crystal  symmetry  system  theory  remark  result
rutile O2Ti  P42/mnm  complex formed by Ti-site Mg and H at an interstitial site (Mg(Ti)–H(i)), 0 charge state, S = 1/2, symmetry close to C1  DD-PBE0 on HSE06 geometries  this charge is never the stable one  total spin-up minus spin-down population of the H atoms 0.00 electrons; total spin-up minus spin-down population of the Mg atoms 0.00 electrons; total spin-up minus spin-down population of the O atoms 1.06 electrons; total spin-up minus spin-down population of the Ti atoms -0.06 electrons
MgO  -  complex formed by O-site N and H at an interstitial site (N(O)–H(i)), charge state -1, total spin 1/2, point group approx. Cs  PBEsol on HSE06 geometries  this charge is never the stable one  total spin-up minus spin-down population of the H atoms 0.46 electrons; total spin-up minus spin-down population of the Mg atoms 0.05 electrons; total spin-up minus spin-down population of the N atoms 0.00 electrons; total spin-up minus spin-down population of the O atoms 0.49 electrons
HfO4Zr  Pc  complex formed by Hf-site Mg and H at an interstitial site (Mg(Hf)–H(i)), polar orthorhombic phase, alternating Hf/Zr (001) layers, charge state 0, S = 1/2, approximately C1 symmetry  DD-PBE0 on HSE06 geometries  this charge is never the stable one  total spin-up minus spin-down population of the H atoms 0.00 electrons; total spin-up minus spin-down population of the Hf atoms -0.01 electrons; total spin-up minus spin-down population of the Mg atoms -0.01 electrons; total spin-up minus spin-down population of the O atoms 1.03 electrons; total spin-up minus spin-down population of the Zr atoms -0.02 electrons
O4SiZr  I41/amd  complex formed by H at an interstitial site and H at an interstitial site (H(i)–H(i)), -1 charge state, S = 1/2, symmetry close to C1  HSE06 hybrid DFT  this charge is never the stable one  total spin-up minus spin-down population of the H atoms 0.10 electrons; total spin-up minus spin-down population of the O atoms 0.17 electrons; total spin-up minus spin-down population of the Si atoms 0.02 electrons; total spin-up minus spin-down population of the Zr atoms 0.71 electrons